* Au3Cu2Ag3 in P-4m2: GGA-PBE (remark: doubtful: the k-mesh, or the interpolation on it, may be too coarse) density of electronic states g(E) within roughly 0.2 eV on either side of the Fermi level 0.323 states/eV per atom
* rhombohedral ScVC₂ in R3̄m, biaxially strained by -2.4% in the (101̄0) plane: GGA-PBE density of electronic states g(E) within roughly 0.2 eV on either side of the Fermi level 0.212 states/eV per atom, mean Fermi velocity ⟨v_F⟩ 4.232 10⁵ m/s, E_strain 19.30 meV/atom, avg. in-plane stress (+ = tension) -12.48 GPa
* In2AlN2As in P3m1: WC density of electronic states g(E) within roughly 0.2 eV on either side of the Fermi level 0.252 states/eV per atom
* orthorhombic LiSi₂C₄ in Amm2, in the LiGe₂C₄ lattice: GGA-PBEsol density of electronic states g(E) within roughly 0.2 eV on either side of the Fermi level 0.283 states/eV per atom
* hexagonal AgInBi₂ in P6̄m2: GGA-PBEsol (remark: doubtful) density of electronic states g(E) within roughly 0.2 eV on either side of the Fermi level 0.543 states/eV per atom
* tetragonal HfNb₂N₃ in I4/mmm: GGA-PBE density of electronic states g(E) within roughly 0.2 eV on either side of the Fermi level 0.409 states/eV per atom, Drude plasma energy ħω_p averaged over directions 7.556 eV, Drude plasma frequency for light polarized in the basal plane 9.111 eV, bare c-axis plasma frequency ω_p,c 2.297 eV, ρ_0λ averaged over transport directions 7.371 10⁻¹⁶ Ω m², basal-plane ρλ 5.257 10⁻¹⁶ Ω m²
* tetragonal TiNbN₂ in I4₁/amd: r²SCAN density of electronic states g(E) within roughly 0.2 eV on either side of the Fermi level 0.446 states/eV per atom
* FeSe in P63/mmc: GGA-PBEsol density of electronic states g(E) within roughly 0.2 eV on either side of the Fermi level 1.049 states/eV per atom, mean Fermi velocity ⟨v_F⟩ 2.705 10⁵ m/s, spin polarization near E_F -36.80 %, largest on-site spin moment 1.750 μ_B
* orthorhombic Ba₂FeVO₆ in Pmm2, -1.6% [100] uniaxial strain: LDA density of electronic states g(E) within roughly 0.2 eV on either side of the Fermi level 0.258 states/eV per atom, spin polarization near E_F -42.52 %, largest on-site spin moment 3.167 μ_B
* orthorhombic Si₇C in Amm2: GFN1-xTB (tight binding) density of electronic states g(E) within roughly 0.2 eV on either side of the Fermi level 0.129 states/eV per atom
* trigonal HfMoSi₂C₄ in P3m1, biaxially strained by -2% in the (0001) plane: GGA-PBE (remark: doubtful) density of electronic states g(E) within roughly 0.2 eV on either side of the Fermi level 0.263 states/eV per atom
* VSnTe₄, freestanding sheet: GGA-PBEsol (remark: doubtful) density of electronic states g(E) within roughly 0.2 eV on either side of the Fermi level 0.468 states/eV per atom
* ScNbSn4 in F222, +2% biaxial strain in the (010) plane: GGA-PBE density of electronic states g(E) within roughly 0.2 eV on either side of the Fermi level 0.492 states/eV per atom, E_strain 12.04 meV/atom, avg. in-plane stress (+ = tension) 4.173 GPa
* tetragonal Y₂PtZn in P4/mmm, biaxially strained by +1% in the (001) plane: BLYP density of electronic states g(E) within roughly 0.2 eV on either side of the Fermi level 0.619 states/eV per atom, mean Fermi velocity ⟨v_F⟩ 4.754 10⁵ m/s, E_strain 1.881 meV/atom, avg. in-plane stress (+ = tension) 1.339 GPa
* hexagonal TaWS₄ in P6̄m2, biaxially strained by +1.5% in the (0001) plane: r²SCAN+rVV10 density of electronic states g(E) within roughly 0.2 eV on either side of the Fermi level 0.380 states/eV per atom
* B2 CuZr, uniaxial ε_[110] = +1%, ε_⊥ = 0: GGA-PBEsol density of electronic states g(E) within roughly 0.2 eV on either side of the Fermi level 1.379 states/eV per atom, mean Fermi velocity ⟨v_F⟩ 2.932 10⁵ m/s, E_strain 0.751 meV/atom, uniaxial stress σ (positive in tension) 1.775 GPa